Simulation summary

TiI4/SiH4/H2 thermal ALD of TiSi2 on Si/Ti-terminated C54-TiSi2(131) (a < b < c axes), doses: 10 Pa for 2 s then 100 Pa for 10 s then 100 Pa for 10 s, with 5 s purges
functional: a mean-field microkinetic model on r²SCAN+rVV10//rev-vdW-DF2 (worse than guessing on published processes)
remark: this model missed its lab check; some by-products' volatility is assumed; saturation is unsure, as dense layers rebuild the surface
lower limit of the ALD temperature window (scanned from 50 to 400 °C): 350 °C
maximum deposition temperature within the ALD window, scanned from 50 to 400 °C: 400 °C